Computed values

Task: estimate the HSE06 result for the Mg–H complex (Mg_Si–H_i) in beta-Si3N4 (charge 0, spin 1/2, about Cs symmetry, nucleus: N with 3 Si at 1.74 to 1.77 Å, 2.83 Å from the atom with the most spin, mean of 2 alike).
Answer: ¹⁴N principal hyperfine coupling constant (smallest in magnitude) 1.24 MHz, principal component of A(¹⁴N) with the second-largest magnitude 1.25 MHz, A(¹⁴N) principal value (largest in magnitude) 16.6 MHz and core spin-polarisation contribution to the ¹⁴N Fermi contact term -4.96 MHz